Within DFT-PBE, HfV3O8 (space group Pm) is found to have an avg. NN distance at the V site (5 neighbors) of 1.880 Å.